## Rb2YbMgSb2 (P-4m2, No. 115)
r²SCAN+rVV10 results
modulus of the magnesium nuclear quadrupole coupling e²Qq/h: 3.72 MHz
highest-frequency Mg NQR line: 1.12 MHz
electric field gradient Vzz at Sb: -17.6 ×10²¹ V/m²
asymmetry parameter η of the Sb EFG tensor: 0.67
modulus of the antimony nuclear quadrupole coupling e²Qq/h: 231 MHz
highest-frequency Sb NQR line: 64.5 MHz

## SrPtBr4 (I-4m2, No. 119)
r²SCAN+rVV10 results
modulus of the bromine nuclear quadrupole coupling e²Qq/h: 296 MHz
highest-frequency Br NQR line: 156 MHz

## Ba2Pd6GaSn (C2/m, No. 12)
r2SCAN results
modulus of the gallium nuclear quadrupole coupling e²Qq/h: 53.4 MHz
highest-frequency Ga NQR line: 26.7 MHz
electric field gradient Vzz at Sn: -19.2 ×10²¹ V/m²
asymmetry parameter η of the Sn EFG tensor: 0.10

## Cs4K2CuSi2O8 (P42/mnm)
r²SCAN+U results
modulus of the potassium nuclear quadrupole coupling e²Qq/h: 2.94 MHz
highest-frequency K NQR line: 1.49 MHz
electric field gradient Vzz at Cu: -4.13 ×10²¹ V/m²
asymmetry parameter η of the Cu EFG tensor: 0.56
modulus of the copper nuclear quadrupole coupling e²Qq/h: 22.0 MHz
highest-frequency Cu NQR line: 11.5 MHz